Computed values

When Mg2Zn4SSe5 (Cm) is calculated with HSE06, the ΔE_f is -1.07 eV/atom.
We ran PBEsol on Y2ZnIn (Imm2) and found that its ΔE_f is -0.38 eV/atom.
When Ta3In2S6 (R32, #155) is calculated with r²SCAN, the ΔE_f is -1.07 eV/atom.
We ran PBEsol on CrIr2 (C2/m, #12) and found that its ΔE_f is -0.19 eV/atom.
When Ti2TaSiGe5 (C2, #5) is calculated with RPA@r2SCAN, the ΔE_f is -0.36 eV/atom.
When NaCdAsO4 (I-4, #82) is calculated with HSE06, the ΔE_f is -1.47 eV/atom.
We ran r²SCAN on Tl2Cu2STe (Amm2, #38) and found that its ΔE_f is -0.22 eV/atom.
We ran PBEsol on CeIrCoSi2 (F222, #22) and found that its ΔE_f is -0.93 eV/atom.
We ran r2SCAN+D3(BJ) on TaMo2S3Se3 (Cm, #8) and found that its ΔE_f is -0.98 eV/atom.
When RbCaSbBr6 (P-31c) is calculated with PET-OMat-S (machine-learned potential), the ΔE_f is -1.53 eV/atom.
When Na2Zn2AsP (P-4m2, #115) is calculated with r²SCAN, the ΔE_f is -0.38 eV/atom.
We ran SOGGA on SrCr2NiF8 (Cmmm, #65) (remark: doubtful: it includes the strain energy of another functional's geometry) and found that its ΔE_f is -2.36 eV/atom.
We ran optB88-vdW on Zn8Se3Te5 (P3m1, #156) (remark: doubtful: it includes the strain energy of another functional's geometry) and found that its ΔE_f is -0.52 eV/atom.
We ran MACE-MPA-0 (machine-learned potential) on Mn2Pt2Ni5 (C2/m) and found that its ΔE_f is -0.08 eV/atom.
We ran vdW-DF2 on HfCd (P4/nmm, #129) and found that its ΔE_f is -0.01 eV/atom.
We ran PBEsol on Mn2Ir4GaAl (P4/mmm, #123) and found that its ΔE_f is -0.42 eV/atom.